Calculated properties

An ordered monolayer of the thiol C12H10S (R-SH → RS* + H*, R = biphenyl-4-yl, H* on a surface anion) on bare rutile TiO2(110) was studied in r2SCAN+rVV10 on rev-vdW-DF2 geometries (remark: not checked against measurements; sensitive to the slab's thickness; a small difference, which magnifies errors; at one density or more, not every molecule is bonded to the surface; at one density or more, protons moved, so the layer isn't quite the equation's product), where its reaction energy per added molecule (on going from 3.49 to 5.23 per nm², negative if favourable) equals -0.6 eV.